Simulation summary

Task: estimate the collision theory for hard spheres 5 Å across result for the gas-phase insertion Ta(CH3)3Cl2 + GeH2 → Ta(GeH2Cl)(CH3)3Cl (remark: not checked against measurements; no saddle was found, and the real rate may be far lower; may be far slower at low pressure).
Answer: common logarithm of an upper bound on the second-order rate coefficient in cm³ molecule⁻¹ s⁻¹ at 100 °C in the infinite-pressure limit -9.5, common logarithm of an upper bound on the second-order rate coefficient in cm³ molecule⁻¹ s⁻¹ at 200 °C in the infinite-pressure limit -9.5, common logarithm of an upper bound on the second-order rate coefficient in cm³ molecule⁻¹ s⁻¹ at 300 °C in the infinite-pressure limit -9.5 and common logarithm of an upper bound on the second-order rate coefficient in cm³ molecule⁻¹ s⁻¹ at 400 °C in the infinite-pressure limit -9.4

Task: estimate the collision-limit rate theory on r2SCAN-D4//ωB97X-D3(BJ) result for the metathesis reaction NiHCl + AlH3 → NiH2 + AlH2Cl in the gas phase (remark: not checked against measurements; no saddle was found, and the real rate may be far lower; a ground state's spin is unsure; the pair may be trapped as a complex).
Answer: common logarithm of an upper bound on the second-order rate coefficient in cm³ molecule⁻¹ s⁻¹ at 100 °C in the infinite-pressure limit -9.3, common logarithm of an upper bound on the second-order rate coefficient in cm³ molecule⁻¹ s⁻¹ at 200 °C in the infinite-pressure limit -9.3, common logarithm of an upper bound on the second-order rate coefficient in cm³ molecule⁻¹ s⁻¹ at 300 °C in the infinite-pressure limit -9.3 and common logarithm of an upper bound on the second-order rate coefficient in cm³ molecule⁻¹ s⁻¹ at 400 °C in the infinite-pressure limit -9.2

Task: estimate the collision theory for hard spheres 5 Å across result for the gas-phase insertion TiCl4 + SiHCl → Ti(SiHCl2)Cl3 (remark: not checked against measurements; no saddle was found, and the real rate may be far lower; may be far slower at low pressure).
Answer: common logarithm of an upper bound on the second-order rate coefficient in cm³ molecule⁻¹ s⁻¹ at 100 °C in the infinite-pressure limit -9.5, common logarithm of an upper bound on the second-order rate coefficient in cm³ molecule⁻¹ s⁻¹ at 200 °C in the infinite-pressure limit -9.4, common logarithm of an upper bound on the second-order rate coefficient in cm³ molecule⁻¹ s⁻¹ at 300 °C in the infinite-pressure limit -9.4 and common logarithm of an upper bound on the second-order rate coefficient in cm³ molecule⁻¹ s⁻¹ at 400 °C in the infinite-pressure limit -9.4

Q: What does collision-limit rate theory on PW6B95-D3(BJ)//ωB97X-D3(BJ) give for the gas-phase ligand exchange Ga(C2H5)2(CH3) + Al(CH3)3 → Ga(C2H5)(CH3)2 + Al(C2H5)(CH3)2 (remark: not checked against measurements; no saddle was found, and the real rate may be far lower)?
A: The common logarithm of an upper bound on the second-order rate coefficient in cm³ molecule⁻¹ s⁻¹ at 100 °C in the infinite-pressure limit is -9.6, the common logarithm of an upper bound on the second-order rate coefficient in cm³ molecule⁻¹ s⁻¹ at 200 °C in the infinite-pressure limit is -9.5, the common logarithm of an upper bound on the second-order rate coefficient in cm³ molecule⁻¹ s⁻¹ at 300 °C in the infinite-pressure limit is -9.5 and the common logarithm of an upper bound on the second-order rate coefficient in cm³ molecule⁻¹ s⁻¹ at 400 °C in the infinite-pressure limit is -9.4.

Task: estimate the collision-limit rate theory on ωB97M-V//ωB97X-D3(BJ) result for the metathesis reaction AlH(CH3)Cl + BH3 → AlH2Cl + BH2CH3 in the gas phase (remark: not checked against measurements; no saddle was found, and the real rate may be far lower; the pair may be trapped as a complex).
Answer: common logarithm of an upper bound on the second-order rate coefficient in cm³ molecule⁻¹ s⁻¹ at 100 °C in the infinite-pressure limit -9.2, common logarithm of an upper bound on the second-order rate coefficient in cm³ molecule⁻¹ s⁻¹ at 200 °C in the infinite-pressure limit -9.2, common logarithm of an upper bound on the second-order rate coefficient in cm³ molecule⁻¹ s⁻¹ at 300 °C in the infinite-pressure limit -9.2 and common logarithm of an upper bound on the second-order rate coefficient in cm³ molecule⁻¹ s⁻¹ at 400 °C in the infinite-pressure limit -9.1

Task: estimate the collision-limit rate theory on CCSD(T)//ωB97X-D3(BJ) result for the gas-phase ligand exchange Hf(CH3)2F2 + Al(CH3)3 → Hf(CH3)3F + Al(CH3)2F (remark: not checked against measurements; no saddle was found, and the real rate may be far lower).
Answer: common logarithm of an upper bound on the second-order rate coefficient in cm³ molecule⁻¹ s⁻¹ at 100 °C in the infinite-pressure limit -12.9, common logarithm of an upper bound on the second-order rate coefficient in cm³ molecule⁻¹ s⁻¹ at 200 °C in the infinite-pressure limit -11.9, common logarithm of an upper bound on the second-order rate coefficient in cm³ molecule⁻¹ s⁻¹ at 300 °C in the infinite-pressure limit -11.3 and common logarithm of an upper bound on the second-order rate coefficient in cm³ molecule⁻¹ s⁻¹ at 400 °C in the infinite-pressure limit -10.9

Task: estimate the collision-limit rate theory on ωB97M-V//ωB97X-D3(BJ) result for the gas-phase abstraction reaction of Br atoms with Al(CH3)3 to give Al(CH2)(CH3)2 and HBr (remark: no saddle was found, and the real rate may be far lower; the pair may be trapped as a complex).
Answer: common logarithm of an upper bound on the second-order rate coefficient in cm³ molecule⁻¹ s⁻¹ at 100 °C in the infinite-pressure limit -15.1, common logarithm of an upper bound on the second-order rate coefficient in cm³ molecule⁻¹ s⁻¹ at 200 °C in the infinite-pressure limit -13.4, common logarithm of an upper bound on the second-order rate coefficient in cm³ molecule⁻¹ s⁻¹ at 300 °C in the infinite-pressure limit -12.3 and common logarithm of an upper bound on the second-order rate coefficient in cm³ molecule⁻¹ s⁻¹ at 400 °C in the infinite-pressure limit -11.5

Q: What does collision-limit rate theory on ωB97M-V//ωB97X-D3(BJ) give for the gas-phase protolysis ScBr3 + CH3CH2OH → Sc(CH3CH2O)Br2 + HBr (remark: this method missed its lab check on rates; no saddle was found, and the real rate may be far lower; the pair may be trapped as a complex)?
A: The common logarithm of an upper bound on the second-order rate coefficient in cm³ molecule⁻¹ s⁻¹ at 100 °C in the infinite-pressure limit is -10.5, the common logarithm of an upper bound on the second-order rate coefficient in cm³ molecule⁻¹ s⁻¹ at 200 °C in the infinite-pressure limit is -10.4, the common logarithm of an upper bound on the second-order rate coefficient in cm³ molecule⁻¹ s⁻¹ at 300 °C in the infinite-pressure limit is -10.3 and the common logarithm of an upper bound on the second-order rate coefficient in cm³ molecule⁻¹ s⁻¹ at 400 °C in the infinite-pressure limit is -10.2.